Calculated properties

LiCa2Mg (Fm-3m), -1.5% biaxial strain in the (001) plane; DFT-PBE; mass density 1.483 g/cc; mean distance to the closest neighbouring atom 3.436 Å; shortest Li nearest-neighbour distance 3.436 Å; largest Li–ligand distance in the first coordination shell 3.436 Å; ε_⊥ (normal to the (001) plane) 2.289 %
germanium dioxide (GeO2) (P4_12_12), at 6 GPa; DFT (LDA); mass density 5.383 g/cc; mean distance to the closest neighbouring atom 1.746 Å; minimum nearest-neighbour distance for Ge 1.746 Å; vs measured: GeO2 (amorphous) at ambient pressure: density = 3.63 g/cm³ (290 K)
LaScIn2O6 (P-3m1); DFT-PBEsol; mass density 5.977 g/cc; mean distance to the closest neighbouring atom 2.146 Å; a-axis length 3.659 Å; lattice parameter c 12.21 Å; mean distance between the scandium site and the 6 closest atoms 2.258 Å
Cs2MoLiF6 (Fm-3m); DFT-PBE; mass density 4.726 g/cc; mean distance to the closest neighbouring atom 2.316 Å; a-axis length 8.787 Å; mean distance between the lithium site and the 6 closest atoms 2.301 Å
Ge2BiSb3Se8 (Cm); rev-vdW-DF2; mass density 6.092 g/cc; mean distance to the closest neighbouring atom 2.793 Å; a-axis length 26.12 Å; lattice constant b 4.044 Å; lattice parameter c 7.002 Å; angle between the a and c axes of the conventional cell 95.06 °
gold (Au); DFT-PBEsol; mass density 19.25 g/cc; mean distance to the closest neighbouring atom 2.886 Å; a-axis length 4.081 Å; mean distance between the gold site and the 12 closest atoms 2.886 Å; vs measured: density = 19.3 g/cm³ (native gold), a = 4.078 Å (fcc, 298 K)
Na2AuSn (F-43m); DFT-r2SCAN; mass density 7.114 g/cc; mean distance to the closest neighbouring atom 3.015 Å; a-axis length 6.964 Å; mean distance between the sodium site and the 8 closest atoms 3.015 Å
NbGaC2 (P-3m1); DFT-PBEsol; mass density 6.072 g/cc; mean distance to the closest neighbouring atom 2.045 Å; a-axis length 3.513 Å; lattice parameter c 9.549 Å; mean distance between the gallium site and the 5 closest atoms 2.246 Å